First-principles data

Calculations on a substitutional barium impurity at the potassium site (Ba_K) in monoclinic K2CN2 in No. 12 (1 out of 14) with HSE yield a substitution energy of 1.08 eV.

With r2SCAN+rVV10, we obtain for a substitutional aluminum impurity at the gallium site (Al_Ga) in cubic CrIrGa2 in No. 225 (1 out of 16) (remark: doubtful: it includes the strain energy of another functional's geometry) a substitution energy of -0.61 eV.

Calculations on Sb substituting for Ge in LaYGeSe in R3m (1 in 7) with vdW-DF3-opt2 (remark: doubtful: it includes the strain energy of another functional's geometry) yield a substitution energy of -0.78 eV.

Calculations on Si substituting for O (next to 1 Ti) in BaTiO3 in Pm (1 in 18) with HSE (remark: doubtful: the cell isn't fully relaxed) yield a substitution energy of 9.49 eV.

With HSE, we obtain for a substitutional ruthenium impurity at the palladium site (Ru_Pd) in A15 V3Pd in No. 223 (1 out of 8) a substitution energy of -1.18 eV.

With HSE, we obtain for a substitutional tantalum impurity at the zirconium site (Ta_Zr) in tetragonal Zr2SnSiTe2 in No. 115 (1 out of 8) (remark: doubtful: it includes the strain energy of another functional's geometry) a substitution energy of 2.38 eV.

Calculations on a substitutional magnesium impurity at the silicon site (Mg_Si) in orthorhombic SiSe2 in No. 72 (1 out of 12) with r2SCAN+D3(BJ) yield a substitution energy of 0.89 eV.

Calculations on a substitutional silicon impurity at the germanium site (Si_Ge) in tetragonal UCu2Ge2 in No. 139 (1 out of 10) with GGA-PBEsol yield a substitution energy of -0.35 eV.

With optB88-vdW, we obtain for a substitutional molybdenum impurity at the titanium site (Mo_Ti) in trigonal TiNbSi in No. 157 (1 out of 9) (remark: doubtful: it includes the strain energy of another functional's geometry) a substitution energy of 0.93 eV.

With SOGGA, we obtain for a substitutional selenium impurity at the sulfur site (Se_S) in hexagonal CsYbS2 in No. 194 (1 out of 16) (remark: doubtful: it includes the strain energy of another functional's geometry) a substitution energy of 0.40 eV.

Calculations on a substitutional tantalum impurity at the molybdenum site (Ta_Mo) (site 4 of 4) in tetragonal ordered MoGe0.75Si1.25 in No. 99 (1 out of 16) with r²SCAN yield a substitution energy of 0.23 eV.

With HSE, we obtain for a substitutional hafnium impurity at the lanthanum site (Hf_La) in perovskite LaNiO3 in No. 167 (1 out of 8) (remark: doubtful: it includes the strain energy of another functional's geometry) a substitution energy of -0.41 eV.